DFT results

[PBEsol0] Li2SiWO6 [R-3], R-3 configuration, 0% heteroatomic pairs (remark: doubtful: it includes the strain energy of another functional's geometry): energy difference ΔE with respect to the R3 ordered configuration = 197.4 meV/atom